Crystal; Symmetry; Case; Functional; Remark; Result
AlGaPSb; Pm; Se at the Sb position (Se_Sb) (site 2 of 2), 1 in 8; r²SCAN+rVV10; -; substitutional energy -0.08 eV
(100) Ba2FO3Y surface; P4/nmm; 10.8 Å film; HSE06 hybrid DFT; -; calculated Eg^dir 3.530 eV
Ta-Ir-Co compound TaIrCo; P6_3/mmc; (10-10) facet, 7.3 Å film; HISS+SOC; -; DOS within ~0.2 eV of EF 0.173 states/eV per atom
TaIr; Pmma; Sb substituting for Ta (site 1 of 2), 1 in 12; r²SCAN-L; doubtful: it includes the strain energy of another functional's geometry; substitutional energy 1.78 eV
zirconium titanium molybdenum nitride Zr3TiMo2N6; C2/m; (100) facet, 15.5 Å film; r2SCAN meta-GGA; -; surface energy γ 2.01 J/m^2
Mg4La2IrRh; Amm2; Li substituting for Mg (next to 2 Ir, 5 La, 4 Mg and 1 Rh), 1 in 12; r²SCAN+SOC; doubtful: it includes the strain energy of another functional's geometry; substitutional energy 0.44 eV
AsB6P2Sb3; P3m1; neutral P on the As site (P_As), 48-atom cell; HSE06 hybrid DFT; -; "calculated largest gap near EF 0.994 eV; calculated ε(lowest unoccupied) − ε(highest occupied) 0.994 eV"
WPt6Au; P4/mmm; Ga substituting for Au, 1 in 4; r²SCAN+SOC; -; DOS within ~0.4 eV of EF 0.614 states/eV per atom
CS3Sc4; I4/mmm; -; DFT (PBEsol); -; "stiffness matrix element C33 241.4 GPa; stiffness matrix element C44 61.97 GPa; Poisson's ratio (Voigt–Reuss–Hill average) 0.215; vL (polycrystal) 7.740 km s⁻¹; speed of sound (shear waves, polycrystal) 4.663 km s⁻¹; elastic-constant Debye temperature TD 608.8 K"
W-Ir-Pt compound W2Ir9Pt; P4/mmm; neutral W on the Ir site (W_Ir) (site 3 of 4), 48-atom cell, from the pure elements; r2SCAN meta-GGA; -; formation energy E_f 0.50 eV
ZrNi3Ge2; P63/mmc; Hf substituting for Zr, 1 in 6; HSE06 hybrid DFT; -; substitutional energy 0.31 eV
barium palladium oxide Ba2PdO3; Immm; (001) facet, 13.2 Å film; DFT (PBEsol); -; surface energy γ 0.46 J/m^2